Calculated properties

According to r2SCAN meta-GGA, Zr at the coincidence interface of Rh(111) with β-Si3N4(0001) (substituting on the most compressed Rh site, one solute atom per 1.56 nm², matched at 25:3 surface cells, rotated by 30°, Si3N4 strained by 2% and 2%) (remark: not checked against measurements; an idealized interface, with no sites tried inside the Si3N4) has a segregation energy ΔE_seg from a bulk Rh substitutional site (negative if bound) of -0.15 eV.

According to DFT (PBEsol), zirconium impurity at the CSL Σ3 (112)[1-10] symmetric tilt boundary in face-centred cubic rhodium (one segregated atom for every 0.71 nm² of boundary) (remark: the same calculation in r2SCAN missed its lab check) has a segregation energy at the preferred site with respect to the substitutional position in bulk Rh (negative = exothermic) of -0.42 eV.